First-principles data

## cubic BiRb₃, +1.5% uniaxial strain along [111], other dimensions held
PET-OMat-S (machine-learned potential) results
E(ε) − E(0): 0.630 meV per atom
uniaxial stress σ (positive in tension): 0.269 GPa

## Hg2SeTe (space group P-4m2), -1.5% uniaxial strain along [001]
LDA results
E(ε) − E(0): 0.415 meV per atom
uniaxial stress σ (positive in tension): -0.271 GPa

## NiPd₂IrGe₂ (space group P4̄m2), -2.4% uniaxial strain along [100]
MACE-MPA-0 (machine-learned potential) results
E(ε) − E(0): 1.283 meV per atom
uniaxial stress σ (positive in tension): -1.045 GPa

## GaP (space group R-3m), +3.6% biaxial strain in the (0001) plane
GFN1-xTB (tight binding) results
E(ε) − E(0): 18.28 meV per atom
mean in-plane normal stress in the tension-positive convention: 3.151 GPa

## ordered HfSn₀.₅Si₀.₂₅Ge₀.₂₅O₄ (space group P4̄m2), +0.8% uniaxial strain along [110]
PBEsol results
E(ε) − E(0): 0.218 meV per atom
uniaxial stress σ (positive in tension): 0.817 GPa

## MgZnO2 (space group R-3m), +3% uniaxial strain along [0001]
rigid-ion Morse (force field) results
E(ε) − E(0): 7.373 meV per atom
uniaxial stress σ (positive in tension): 8.595 GPa

## RbC8 (space group P6/mmm), -1% uniaxial strain along [0001]
SevenNet-l3i5 (machine-learned potential) results
E(ε) − E(0): 0.141 meV per atom
uniaxial stress σ (positive in tension): -0.325 GPa

## ZnBaAsF (space group P4/nmm), -2.4% uniaxial strain along [100]
PBEsol results
E(ε) − E(0): 3.714 meV per atom
uniaxial stress σ (positive in tension): -2.430 GPa

## ordered In₀.₅Ga₀.₅S (space group P6̄m2), +4.5% biaxial strain in the (0001) plane
MACE-MPA-0+D3(BJ) (machine-learned potential) results
E(ε) − E(0): 30.16 meV per atom
mean in-plane normal stress in the tension-positive convention: 4.096 GPa

## TaNb5N6 (space group P-6m2), +2.4% biaxial strain in the (0001) plane, other dimensions held
MACE-MPA-0 (machine-learned potential) results
E(ε) − E(0): 29.66 meV per atom
mean in-plane normal stress in the tension-positive convention: 17.45 GPa

## MgZnSn4O10 (space group Amm2), +2% biaxial strain in the (001) plane
PET-OMat-S (machine-learned potential) results
E(ε) − E(0): 7.683 meV per atom
mean in-plane normal stress in the tension-positive convention: 4.433 GPa

## lithium hydroxide (space group P4/nmm), +2% biaxial strain in the (001) plane, other dimensions held
PET-OMat-S+D3(BJ) (machine-learned potential) results
E(ε) − E(0): 2.180 meV per atom
mean in-plane normal stress in the tension-positive convention: 1.853 GPa